Simulation summary

bare W(110) versus amorphous Si3N4 with 4.3 NH2 and 4.3 NH per nm², initial uptake of trichloro(cyclopentadienyl)hafnium after the inhibitor bis(dimethylamino)dimethylsilane (100 Pa; a layer with a one-molecule gap in each cell wherever it stays), P_prec = 10 Pa; transition-state theory on r2SCAN+rVV10 (no better than guessing on published processes) (remark: this method missed its lab check on sticking probabilities; first steps on ideal surfaces, not a film's selectivity; one patch of a glass that a learned potential made; the slab has a lower form; this approach missed its lab check on selectivity; uptake on W(110) may be too high); log10 of the uptake rate on W(110) over that on Si3N4 (150 °C) 0.8; log10 of the uptake rate on W(110) over that on Si3N4 (250 °C) 1.7; log10 of the uptake rate on W(110) over that on Si3N4 (350 °C) 2.5
substitutional C impurity at a lattice site 2.3 Å beneath the (10-11) surface of Ru, carbon relaxes away from the ideal site; rev-vdW-DF2 (remark: this method missed its lab check on pure metals; metastable, as a structure with a displaced host atom lies lower); substitution energy (C taken from gaseous CH4 minus 2 H2, Ru returned to solid Ru) 4.28 eV; segregation energy (from the like site 4.4 Å deep, negative if this site is favored) -0.26 eV
melt-quenched amorphous InGaZnO4 (quench rate 270 K/ps), O atom (bonded to 1 Ga and 3 Zn; 2.78 Å from the defect) at interstitial H (charge -1; as H on metal; nearest metals Zn at 1.6 Å, Zn at 1.8 Å, In at 2.7 Å, Zn at 3.2 Å and Zn at 3.6 Å); HSE06 on r2SCAN geometries (remark: such values missed their lab check; a learned potential made the glass; the structure isn't a minimum in HSE06; usually not the lowest form at this charge); quadrupole coupling C_Q of ¹⁷O -1.62 MHz
α-cristobalite SiO2(101) with 4.9 single silanols per nm², after replacing 2.5 OH per nm² by Cl, 1.63 nm² cell; r2SCAN+rVV10; shift of the vacuum level from the unmodified surface (against the potential deep in the slab) 0.39 eV
monoclinic HfO2 (space group P21/c), interstitial In, in the lowest form on its migration path; GGA-PBEsol (remark: a rival form or path lies close; not checked against measurements); relaxation volume (charge +3, Fermi level at the valence band top) 12.9 Å³; relaxation volume (charge +3, Fermi level at the conduction band bottom) 17.4 Å³
diamond cubic Si (space group Fd-3m), Zn_Si-V_Si pair, charge -2, spin 1, about C3v symmetry, nucleus: Si with 3 Si at 2.33 to 2.36 Å and 1 Zn at 2.38 Å, 4.33 Å from the atom with the most spin, mean of 3 alike; HSE (remark: the isotropic part lacks core polarization); isotropic ²⁹Si hyperfine coupling a -10.9 MHz; axial ²⁹Si hyperfine coupling b (A∥ = a + 2b) -1.96 MHz
the reaction Hf(HN(CH3)2)(N(CH3)2)N* → Hf(N(CH3)2)N* + HN(CH3)2* on Hf/N-terminated HfN(100); r2SCAN+rVV10//rev-vdW-DF2 (remark: this method puts whole depositions too far uphill; the program warned about an electronic state); reaction energy (each species adsorbed separately) 0.22 eV
face-centered cubic Ir, Mo_Ir-V_Ir pair, in the lowest-energy configuration along its migration path; RPBE (remark: a rival form or path lies close; the same calculation in PBEsol missed its lab check); lowest principal value of the elastic dipole (positive if it expands the crystal) -9.7 eV; middle principal value of the elastic dipole (positive if it expands the crystal) -9.7 eV; highest principal value of the elastic dipole (positive if it expands the crystal) -9.3 eV